According to HSE06 ΔSCF on r2SCAN+rVV10 geometries, an O atom (bonded to Mo) of intact adsorbed MoO2Cl2 on hydroxylated (0001) surface of hexagonal La2O3 with 10.0 OH groups per nm² (at a coverage of 0.83/nm²) (remark: not checked against measurements; one of several forms of this termination; the surface is metastable, as it has a lower form; partly dissociated, with a bond stretched by over 18%; a bond of the surface opens; a little less sure, as it converged slowly) has an O 1s XPS chemical shift referenced to the O atom bonded to Mo in the free MoO2Cl2 molecule of -4.08 eV.
At the DD-PBE0 on HSE06 geometries level, vanadium (V, which isn't a vacancy) on Si's site in 3C-SiC (space group F-43m) (3C polytype, charge 0, spin 1/2, about D2d symmetry, nucleus: Si with 4 C at 1.88 to 1.89 Å, 3.09 Å from the atom with the most spin, mean of 4 alike) shows an integrated spin magnetization in the atom's Voronoi volume of 0.000 electrons.
At the RPBE//rev-vdW-DF2 level, the reaction Ru(C6H6)(chd)* → Ru(cyclo[CCHCHCHCHCH])(chd)* + H* on Al/Ru-terminated RuAl(110) (chd: 1,3-cyclohexadiene) (remark: this method puts whole depositions too far uphill; an adsorbate's ring lies on the surface, and has nearly left its metal) shows a reaction energy with each species adsorbed separately of -1.54 eV.
According to r2SCAN on r2SCAN+rVV10 geometries, a C atom (bonded to H, N and C; C-N 1.35 Å, C-C 1.38 Å) of intact adsorbed pyridine on AlN(0001), with three F for every four top Al atoms (coverage 1.00 per nm²) (remark: the slab has an unscreened polarization field; a bond of the surface opens) has a ground-state Bader charge of C of 0.48 e, a q_Bader(C) with the core hole (hole charge included) of -0.68 e and a ΔN_Bader of the adsorbate (core-hole state minus ground state, overestimates charge transfer) of 0.12.